Relaxed structures from a DFT study of C on Si's site at the Si core of the Frank partial of vacancy type in SiC (P63mc)

They can include metastable forms and reference structures, such as a clean host or a free molecule. Learned potentials proposed many of the starting structures, and made any amorphous part.

The defect in the dipole's cell (C361Si359), relaxed in r2SCAN:
720
Lattice="15.9459 -19.0004 0.0069 16.0182 19.0004 0.1043 0 0 12.3107" pbc="T T T"
C 15.935 -9.077 0.032
Si 19.473 -8.434 0.049
C 21.252 -8.995 0.052
C 14.198 -6.49 0.051
C 19.483 -6.546 0.073
Si 15.984 -5.93 0.07
Si 21.237 -5.864 0.076
C 16.036 -4.059 0.106
C 21.259 -3.998 0.098
C 10.713 -3.709 0.068
Si 17.801 -3.437 0.112
Si 12.553 -3.337 0.105
Si 22.998 -3.315 0.072
C 8.991 2.865 0.12
Si 21.249 3.988 0.15
C 10.689 5.607 0.117
Si 7.117 5.748 0.066
C 21.275 5.849 0.108
C 16.01 5.933 0.125
Si 12.457 6.379 0.12
Si 17.77 6.572 0.117
C 7.126 7.656 0.064
C 12.466 8.259 0.097
C 17.766 8.465 0.091
Si 10.658 8.689 0.087
Si 15.989 9.082 0.091
C 10.66 10.573 0.067
C 17.886 -1.564 0.153
C 12.698 -1.511 0.188
C 23.288 -1.412 0.205
Si 10.986 -0.87 0.237
Si 16.144 -0.935 0.163
Si 21.428 -0.911 0.198
C 16.132 0.93 0.196
Si 19.551 1.549 0.227
Si 14.395 1.551 0.209
C 14.296 3.411 0.164
C 19.495 3.42 0.159
Si 10.735 3.747 0.155
Si 16.034 4.058 0.155
C 11.048 0.918 0.295
C 21.293 0.917 0.312
Si 9.227 1.024 0.399
Si 6.355 0.231 1.222
C 4.492 -0.357 1.343
C 8.001 -3.317 1.406
C 2.626 -2.901 1.442
Si 4.456 -2.306 1.416
C 25.114 0.225 1.355
Si 0.785 0.322 1.423
C 16.778 -16.755 1.468
C 18.614 -14.202 1.519
C 13.216 -14.061 1.499
Si 15.02 -13.501 1.512
Si 20.404 -13.518 1.547
C 15.035 -11.579 1.542
C 9.728 -11.108 1.518
Si 13.28 -10.83 1.536
C 7.944 -8.39 1.501
Si 11.513 -8.151 1.538
C 6.165 -5.675 1.476
Si 7.971 -5.224 1.462
C 24.246 -1.183 1.509
C 30.887 -0.308 1.535
Si 27.124 0.45 1.481
C 6.349 2.286 1.479
Si 2.661 2.876 1.468
C 20.4 -11.588 1.574
Si 18.605 -10.997 1.561
C 18.598 -9.097 1.581
C 13.264 -8.936 1.555
C 23.924 -8.742 1.6
Si 16.829 -8.459 1.577
Si 22.118 -8.302 1.596
C 16.846 -6.569 1.605
C 22.119 -6.432 1.61
C 11.521 -6.268 1.557
Si 18.612 -5.936 1.615
Si 13.341 -5.833 1.592
Si 23.865 -5.703 1.6
C 18.651 -4.063 1.644
C 13.402 -3.984 1.639
C 23.844 -3.887 1.596
Si 20.401 -3.403 1.642
Si 9.82 -3.011 1.61
C 29.099 -2.926 1.564
Si 25.368 -2.822 1.58
C 27.321 2.466 1.561
Si 29.162 2.994 1.573
Si 8.039 3.308 1.632
Si 23.875 3.78 1.583
C 8.029 5.22 1.618
C 23.932 5.631 1.589
Si 25.75 5.99 1.601
Si 9.777 6.1 1.647
Si 20.415 6.508 1.644
C 9.796 7.986 1.628
Si 7.981 8.378 1.605
C 15.12 8.428 1.635
C 20.416 8.39 1.622
Si 23.994 8.719 1.608
Si 13.325 8.949 1.631
Si 18.654 9.078 1.626
C 13.313 10.852 1.607
C 18.64 10.977 1.606
Si 11.504 11.316 1.601
Si 22.202 11.414 1.602
Si 16.856 11.636 1.603
C 11.485 13.238 1.588
C 16.839 13.558 1.582
Si 13.212 14.1 1.579
Si 18.637 14.174 1.575
Si 14.965 16.755 1.552
Si 15.187 -3.418 1.651
C 15.286 -1.554 1.699
C 20.502 -1.544 1.685
Si 13.557 -0.915 1.725
Si 18.744 -0.935 1.696
Si 16.965 1.563 1.733
C 11.681 3.322 1.706
C 16.898 3.44 1.698
C 22.088 3.361 1.695
Si 13.412 3.992 1.698
Si 18.643 4.055 1.693
C 13.371 5.844 1.664
C 18.64 5.932 1.659
Si 15.124 6.54 1.659
C 9.954 -1.18 1.805
C 13.573 0.927 1.758
C 18.703 0.928 1.753
Si 11.833 1.507 1.809
Si 22.169 1.52 1.891
C 8.768 -0.069 2.047
C 7.284 -0.559 2.61
Si 24.439 1.209 2.822
Si 7.182 -2.51 2.9
Si 3.564 0.305 2.916
C 14.031 -16.7 3.003
Si 15.866 -16.102 3.011
C 15.907 -14.177 3.046
Si 12.373 -13.31 3.043
Si 8.846 -7.852 3.04
C 8.834 -5.951 3.019
Si 5.313 -4.947 3.007
C 5.346 -3.003 2.966
C 23.272 -1.398 2.956
C 1.715 -0.325 2.952
C 28.052 -0.283 3.041
C 3.584 2.237 2.998
Si 5.403 2.908 3.026
Si 17.708 -13.558 3.061
C 17.714 -11.639 3.092
C 12.379 -11.393 3.07
Si 15.938 -10.974 3.086
Si 21.263 -10.884 3.121
Si 10.634 -10.575 3.06
C 15.934 -9.077 3.108
C 21.252 -8.994 3.129
C 10.599 -8.682 3.071
Si 14.177 -8.369 3.1
Si 19.473 -8.434 3.126
Si 24.796 -8.032 3.14
C 14.198 -6.49 3.128
C 19.483 -6.545 3.149
C 24.794 -6.159 3.136
Si 15.984 -5.931 3.147
Si 10.663 -5.573 3.095
Si 26.495 -5.222 3.113
C 10.713 -3.709 3.146
Si 23 -3.304 3.118
C 26.435 -3.254 3.087
Si 28.141 -2.317 3.093
Si 29.953 0.351 3.07
C 24.692 3.047 3.085
Si 26.527 3.299 3.111
C 5.382 4.872 3.079
C 26.594 5.229 3.134
Si 7.117 5.748 3.144
Si 23.074 6.322 3.138
C 7.126 7.657 3.142
C 23.076 8.199 3.145
C 10.659 10.573 3.14
C 21.303 10.846 3.143
C 15.971 10.985 3.146
Si 14.171 11.56 3.141
Si 19.537 11.587 3.141
C 14.143 13.501 3.12
C 19.528 13.507 3.119
Si 15.926 14.19 3.116
C 15.898 16.118 3.093
Si 17.724 16.751 3.082
Si 21.238 -5.861 3.152
C 16.036 -4.06 3.183
C 21.261 -3.993 3.17
Si 17.8 -3.437 3.189
Si 12.553 -3.337 3.182
C 17.884 -1.564 3.228
Si 16.142 -0.935 3.24
Si 21.415 -0.909 3.191
C 8.991 2.865 3.198
C 14.296 3.411 3.242
C 19.493 3.42 3.237
Si 10.735 3.747 3.233
Si 21.247 3.99 3.228
Si 16.034 4.058 3.233
C 10.689 5.607 3.194
C 16.01 5.933 3.202
C 21.274 5.851 3.186
Si 12.457 6.379 3.198
Si 17.77 6.573 3.194
C 12.466 8.259 3.174
C 17.766 8.465 3.169
Si 10.658 8.689 3.164
Si 21.321 8.955 3.156
Si 15.989 9.082 3.169
C 12.698 -1.511 3.266
Si 10.986 -0.87 3.315
C 16.132 0.931 3.272
Si 19.545 1.549 3.302
Si 14.395 1.551 3.287
C 11.047 0.919 3.373
C 21.28 0.913 3.383
Si 9.227 1.024 3.476
Si 6.356 0.231 4.3
C 4.492 -0.357 4.421
C 25.266 0.461 4.425
C 16.778 -16.755 4.544
Si 7.971 -5.224 4.54
C 8.001 -3.317 4.484
C 2.626 -2.901 4.52
Si 4.456 -2.306 4.494
Si 0.785 0.323 4.5
Si 2.661 2.877 4.545
C 18.615 -14.201 4.596
C 13.23 -14.042 4.577
Si 15.027 -13.491 4.589
Si 20.404 -13.518 4.624
C 15.039 -11.573 4.62
C 9.729 -11.105 4.595
Si 18.606 -10.997 4.638
Si 13.283 -10.827 4.612
C 13.265 -8.934 4.632
C 7.944 -8.389 4.579
Si 11.513 -8.15 4.616
C 11.521 -6.267 4.634
C 6.165 -5.674 4.553
C 29.097 -2.93 4.636
Si 24.25 -1.097 4.572
C 30.887 -0.308 4.612
Si 27.185 0.529 4.556
C 6.349 2.286 4.556
C 27.364 2.515 4.64
Si 23.877 3.783 4.649
C 11.48 13.246 4.648
Si 14.964 16.755 4.627
C 20.4 -11.588 4.651
C 18.598 -9.097 4.658
C 23.923 -8.742 4.677
Si 16.829 -8.458 4.654
Si 22.117 -8.302 4.673
C 16.846 -6.568 4.682
C 22.117 -6.434 4.688
Si 18.612 -5.936 4.692
Si 13.341 -5.833 4.67
Si 23.86 -5.699 4.675
C 18.654 -4.062 4.72
C 13.402 -3.984 4.717
C 23.839 -3.876 4.669
Si 15.188 -3.418 4.728
Si 20.407 -3.402 4.716
Si 9.82 -3.011 4.688
Si 25.492 -2.961 4.674
C 20.531 -1.542 4.74
Si 29.183 3.022 4.652
Si 8.039 3.308 4.71
C 8.029 5.22 4.696
C 23.932 5.634 4.662
C 13.371 5.844 4.741
C 18.641 5.932 4.737
Si 25.752 5.994 4.677
Si 9.777 6.101 4.724
Si 15.124 6.54 4.737
Si 20.415 6.509 4.722
C 9.796 7.986 4.705
Si 7.981 8.378 4.683
C 15.119 8.428 4.712
C 20.416 8.391 4.7
Si 23.994 8.72 4.686
Si 13.325 8.95 4.709
Si 18.654 9.079 4.703
C 13.312 10.853 4.684
C 18.64 10.977 4.684
Si 11.503 11.318 4.67
Si 22.202 11.415 4.68
Si 16.856 11.636 4.681
C 16.838 13.558 4.659
Si 13.211 14.098 4.653
Si 18.637 14.174 4.653
C 15.286 -1.554 4.777
Si 13.558 -0.915 4.803
Si 18.756 -0.937 4.762
C 13.573 0.927 4.835
C 18.703 0.927 4.83
Si 16.965 1.562 4.811
C 11.681 3.322 4.784
C 16.898 3.439 4.775
C 22.09 3.356 4.77
Si 13.412 3.992 4.776
Si 18.643 4.056 4.77
C 9.955 -1.18 4.883
Si 11.833 1.507 4.887
Si 22.171 1.512 4.959
C 8.768 -0.069 5.125
C 7.284 -0.559 5.688
Si 24.481 1.271 5.907
C 5.345 -3.003 6.044
Si 7.181 -2.51 5.977
C 1.716 -0.325 6.029
Si 3.564 0.305 5.993
C 14.039 -16.693 6.081
Si 15.871 -16.099 6.09
C 15.911 -14.174 6.123
Si 17.711 -13.557 6.139
Si 12.38 -13.301 6.121
C 12.382 -11.387 6.148
Si 10.636 -10.573 6.137
C 10.599 -8.68 6.148
Si 8.846 -7.851 6.118
C 8.834 -5.951 6.096
Si 5.312 -4.947 6.085
C 28.059 -0.27 6.117
Si 29.958 0.355 6.149
C 3.584 2.237 6.076
Si 5.403 2.908 6.104
C 17.716 -11.638 6.17
Si 15.941 -10.971 6.164
Si 21.263 -10.884 6.199
C 15.935 -9.075 6.186
C 21.252 -8.995 6.206
Si 14.178 -8.368 6.178
Si 19.472 -8.434 6.204
Si 24.795 -8.032 6.217
C 14.198 -6.49 6.206
C 19.481 -6.546 6.227
C 24.795 -6.159 6.213
Si 15.984 -5.93 6.224
Si 21.235 -5.863 6.23
Si 10.663 -5.573 6.173
Si 26.516 -5.257 6.209
C 21.255 -3.998 6.249
C 10.713 -3.708 6.223
Si 22.99 -3.309 6.209
C 26.49 -3.33 6.204
Si 28.155 -2.329 6.176
C 23.161 -1.413 6.164
C 24.698 3.088 6.172
Si 26.543 3.321 6.188
C 5.382 4.872 6.157
C 26.6 5.243 6.213
Si 7.117 5.748 6.221
Si 23.075 6.323 6.216
C 7.126 7.657 6.219
C 23.077 8.199 6.223
C 17.767 8.465 6.247
Si 10.658 8.69 6.24
Si 21.321 8.955 6.234
Si 15.989 9.082 6.246
C 10.661 10.575 6.217
C 21.303 10.846 6.221
C 15.971 10.985 6.224
Si 14.17 11.558 6.219
Si 19.537 11.587 6.219
C 14.141 13.499 6.197
C 19.527 13.508 6.196
Si 15.924 14.19 6.193
C 15.898 16.118 6.17
Si 17.724 16.751 6.16
C 16.037 -4.059 6.261
Si 17.802 -3.437 6.265
Si 12.554 -3.336 6.26
C 17.893 -1.564 6.301
C 12.7 -1.511 6.345
Si 16.148 -0.935 6.315
Si 21.368 -0.911 6.301
C 16.132 0.93 6.35
C 8.991 2.865 6.275
C 14.296 3.411 6.319
C 19.493 3.422 6.314
Si 10.735 3.747 6.311
Si 21.25 3.988 6.304
Si 16.034 4.058 6.31
C 10.688 5.607 6.272
C 21.276 5.849 6.263
C 16.01 5.932 6.28
Si 12.457 6.379 6.275
Si 17.77 6.573 6.272
C 12.466 8.259 6.252
Si 10.987 -0.87 6.393
Si 14.395 1.551 6.364
Si 19.544 1.552 6.379
C 11.048 0.918 6.451
C 21.28 0.916 6.46
Si 9.227 1.024 6.554
Si 6.355 0.231 7.378
C 4.491 -0.357 7.499
C 25.261 0.462 7.5
C 16.78 -16.753 7.623
C 6.165 -5.674 7.631
Si 7.971 -5.224 7.617
C 8.001 -3.317 7.561
C 2.625 -2.901 7.598
Si 4.455 -2.306 7.572
Si 0.787 0.324 7.579
Si 27.186 0.532 7.633
C 6.348 2.286 7.634
Si 2.662 2.877 7.623
C 18.616 -14.201 7.674
C 13.232 -14.039 7.655
Si 15.03 -13.489 7.667
Si 20.405 -13.518 7.702
C 15.041 -11.571 7.697
C 20.4 -11.588 7.729
C 9.73 -11.102 7.673
Si 18.606 -10.997 7.717
Si 13.284 -10.825 7.691
C 18.598 -9.097 7.736
C 13.265 -8.932 7.71
Si 16.829 -8.458 7.733
C 7.944 -8.39 7.657
Si 11.514 -8.15 7.694
C 11.522 -6.267 7.712
Si 13.342 -5.833 7.748
Si 25.494 -2.97 7.745
C 29.107 -2.93 7.719
Si 24.232 -1.097 7.692
C 30.891 -0.306 7.691
C 27.365 2.519 7.717
Si 29.186 3.025 7.729
Si 23.879 3.795 7.734
C 23.933 5.642 7.745
C 11.492 13.221 7.742
C 16.837 13.558 7.737
Si 13.214 14.093 7.734
Si 18.636 14.174 7.73
Si 14.969 16.756 7.708
C 23.924 -8.742 7.755
Si 22.117 -8.303 7.751
C 16.845 -6.568 7.76
C 22.116 -6.435 7.765
Si 18.611 -5.937 7.77
Si 23.861 -5.702 7.755
C 18.651 -4.064 7.799
C 13.404 -3.983 7.795
C 23.84 -3.88 7.752
Si 15.19 -3.418 7.806
Si 20.401 -3.404 7.797
Si 9.82 -3.011 7.766
C 20.504 -1.543 7.84
Si 8.039 3.308 7.788
C 22.093 3.358 7.847
Si 18.643 4.057 7.848
C 8.029 5.22 7.774
C 13.371 5.844 7.819
C 18.641 5.933 7.815
Si 25.753 5.999 7.756
Si 9.777 6.101 7.802
Si 15.125 6.539 7.815
Si 20.416 6.508 7.8
C 9.797 7.988 7.784
Si 7.981 8.378 7.761
C 15.121 8.426 7.79
C 20.417 8.39 7.777
Si 23.994 8.719 7.764
Si 13.327 8.946 7.786
Si 18.654 9.078 7.781
C 13.316 10.847 7.762
C 18.639 10.977 7.761
Si 11.508 11.306 7.756
Si 22.202 11.415 7.757
Si 16.855 11.636 7.759
C 15.294 -1.553 7.856
Si 13.562 -0.915 7.881
Si 18.745 -0.936 7.851
C 13.575 0.927 7.914
C 18.7 0.928 7.907
Si 16.964 1.563 7.888
C 11.682 3.322 7.862
C 16.897 3.44 7.853
Si 13.412 3.992 7.853
C 9.955 -1.18 7.961
Si 11.834 1.507 7.965
Si 22.169 1.513 8.038
C 8.768 -0.069 8.202
C 7.284 -0.559 8.765
Si 24.481 1.268 8.991
C 5.345 -3.003 9.122
Si 7.181 -2.51 9.055
C 1.715 -0.325 9.108
Si 3.564 0.305 9.072
C 14.038 -16.693 9.159
Si 15.871 -16.099 9.168
C 15.911 -14.174 9.202
Si 17.711 -13.557 9.217
Si 12.38 -13.301 9.198
C 17.716 -11.638 9.248
C 12.382 -11.387 9.225
Si 15.941 -10.971 9.242
Si 10.635 -10.574 9.216
C 10.599 -8.681 9.227
Si 8.846 -7.851 9.196
C 8.834 -5.951 9.174
Si 5.312 -4.947 9.162
C 28.059 -0.27 9.194
Si 29.958 0.355 9.227
C 3.584 2.237 9.154
Si 5.403 2.908 9.182
C 5.382 4.872 9.235
Si 17.724 16.751 9.239
Si 21.263 -10.884 9.277
C 15.935 -9.075 9.265
C 21.252 -8.995 9.285
Si 14.178 -8.368 9.257
Si 19.472 -8.435 9.282
Si 24.795 -8.033 9.295
C 14.198 -6.49 9.285
C 19.481 -6.546 9.305
C 24.796 -6.16 9.293
Si 15.985 -5.93 9.303
Si 21.235 -5.864 9.307
Si 10.663 -5.573 9.251
Si 26.517 -5.258 9.289
C 16.038 -4.059 9.34
C 21.255 -3.998 9.328
C 10.713 -3.708 9.301
Si 17.804 -3.437 9.346
Si 12.554 -3.337 9.338
Si 22.99 -3.31 9.294
C 26.491 -3.332 9.279
Si 28.156 -2.329 9.253
C 23.162 -1.413 9.294
C 24.698 3.086 9.253
Si 26.543 3.32 9.267
C 26.6 5.242 9.29
C 10.688 5.607 9.35
Si 7.117 5.748 9.299
C 21.276 5.848 9.341
Si 23.076 6.32 9.298
C 7.127 7.657 9.297
C 23.077 8.197 9.303
C 12.466 8.259 9.33
C 17.767 8.465 9.325
Si 10.659 8.69 9.321
Si 21.322 8.954 9.312
Si 15.989 9.081 9.324
C 10.661 10.574 9.3
C 21.303 10.846 9.299
C 15.971 10.985 9.302
Si 14.171 11.558 9.298
Si 19.537 11.587 9.296
C 14.141 13.499 9.279
C 19.527 13.507 9.274
Si 15.924 14.19 9.273
C 15.898 16.119 9.251
C 17.898 -1.563 9.393
C 12.699 -1.511 9.421
Si 16.15 -0.935 9.4
Si 21.37 -0.911 9.39
C 16.134 0.93 9.43
Si 14.396 1.551 9.443
C 8.991 2.865 9.353
C 14.297 3.411 9.398
C 19.493 3.422 9.391
Si 10.735 3.747 9.388
Si 21.25 3.988 9.382
Si 16.035 4.058 9.388
C 16.01 5.932 9.358
Si 12.457 6.379 9.353
Si 17.77 6.572 9.35
Si 10.987 -0.87 9.47
C 11.048 0.918 9.528
C 21.274 0.916 9.534
Si 19.541 1.552 9.456
Si 9.227 1.024 9.632
Si 6.355 0.231 10.455
C 8.001 -3.317 10.639
Si 4.456 -2.306 10.649
C 4.492 -0.357 10.577
C 25.271 0.457 10.574
C 16.778 -16.755 10.702
C 13.229 -14.043 10.732
Si 15.027 -13.491 10.745
C 7.944 -8.39 10.734
C 6.165 -5.675 10.709
Si 7.971 -5.224 10.695
C 2.626 -2.901 10.676
Si 0.784 0.323 10.657
Si 27.185 0.529 10.71
C 6.349 2.286 10.712
Si 2.661 2.877 10.702
C 18.615 -14.201 10.752
Si 20.404 -13.518 10.78
C 15.039 -11.573 10.775
C 20.4 -11.588 10.807
C 9.729 -11.107 10.751
Si 18.606 -10.997 10.795
Si 13.282 -10.828 10.77
C 18.598 -9.097 10.814
C 13.265 -8.934 10.789
C 23.924 -8.742 10.833
Si 16.829 -8.458 10.811
Si 22.117 -8.304 10.829
Si 11.513 -8.15 10.772
C 16.847 -6.568 10.838
C 22.116 -6.435 10.843
C 11.521 -6.267 10.79
Si 18.613 -5.935 10.848
Si 13.341 -5.833 10.826
Si 23.86 -5.703 10.834
C 23.839 -3.88 10.832
Si 9.82 -3.011 10.843
Si 25.494 -2.968 10.815
C 29.098 -2.93 10.802
Si 24.255 -1.102 10.81
C 30.886 -0.307 10.77
C 27.364 2.514 10.794
Si 29.183 3.022 10.807
Si 23.877 3.774 10.821
C 23.933 5.627 10.828
Si 25.751 5.992 10.835
Si 7.981 8.378 10.839
Si 23.994 8.719 10.842
C 13.312 10.852 10.841
C 18.64 10.977 10.839
Si 11.503 11.316 10.841
Si 22.202 11.414 10.835
Si 16.856 11.636 10.837
C 11.481 13.244 10.836
C 16.838 13.558 10.815
Si 13.211 14.097 10.816
Si 18.637 14.174 10.808
Si 14.964 16.755 10.788
C 18.656 -4.061 10.878
C 13.403 -3.984 10.872
Si 15.188 -3.418 10.884
Si 20.409 -3.403 10.88
C 15.287 -1.554 10.933
C 20.545 -1.542 10.945
Si 18.764 -0.937 10.942
Si 8.039 3.308 10.865
C 11.682 3.322 10.939
C 16.899 3.438 10.931
C 22.09 3.353 10.926
Si 13.412 3.992 10.931
Si 18.644 4.055 10.926
C 8.029 5.22 10.851
C 13.371 5.844 10.897
C 18.641 5.932 10.893
Si 9.777 6.1 10.88
Si 15.124 6.54 10.892
Si 20.415 6.507 10.878
C 9.796 7.986 10.862
C 15.12 8.428 10.868
C 20.417 8.39 10.855
Si 13.325 8.949 10.864
Si 18.654 9.078 10.859
C 9.955 -1.18 11.038
Si 13.558 -0.915 10.958
C 13.574 0.927 10.991
C 18.708 0.927 10.989
Si 11.833 1.507 11.042
Si 16.968 1.561 10.968
Si 22.166 1.507 11.108
C 8.768 -0.069 11.279
C 7.284 -0.559 11.843
Si 7.182 -2.51 12.132
Si 3.564 0.305 12.149
Si 24.446 1.201 12.073
C 14.031 -16.7 12.237
Si 15.866 -16.102 12.246
Si 5.313 -4.948 12.24
C 5.346 -3.003 12.199
C 1.715 -0.325 12.185
C 3.584 2.237 12.232
C 15.908 -14.177 12.279
Si 17.708 -13.558 12.295
Si 12.372 -13.313 12.276
C 17.714 -11.639 12.326
C 12.378 -11.395 12.303
Si 15.938 -10.974 12.32
Si 10.634 -10.576 12.293
C 10.599 -8.683 12.304
Si 14.177 -8.369 12.335
Si 8.847 -7.852 12.273
C 8.834 -5.951 12.252
Si 10.663 -5.573 12.329
Si 28.141 -2.319 12.335
C 28.049 -0.28 12.272
Si 29.951 0.352 12.307
Si 5.403 2.908 12.259
C 24.686 3.034 12.345
Si 26.526 3.294 12.345
C 5.382 4.872 12.312
C 15.899 16.118 12.328
Si 17.724 16.751 12.316
Si 21.263 -10.884 12.354
Si 24.796 -8.033 12.373
C 24.794 -6.16 12.371
Si 26.497 -5.225 12.384
C 26.44 -3.262 12.391
C 26.591 5.224 12.369
Si 23.075 6.32 12.374
C 23.077 8.198 12.379
Si 21.321 8.954 12.39
C 21.303 10.846 12.376
C 15.971 10.985 12.38
Si 14.171 11.56 12.375
Si 19.537 11.587 12.374
C 14.143 13.501 12.356
C 19.528 13.507 12.352
Si 15.926 14.19 12.35
